At the r2SCAN+U level, CuZn2WO6 [P1] shows a 2p-projected electron count per O site in the occupied bands of 5.1 and an occupied O 2p band centre relative to the VBM of -3.04 eV.